DFT results

According to vdW-DF, Cs2RbAlF6 in R-3 (on the lattice of Cs2RbRhF6) has a calculated bandgap of 6.21 eV.

At the WC level, Al4GeSiO10 in Amm2 shows a calculated lowest direct bandgap of 4.504 eV.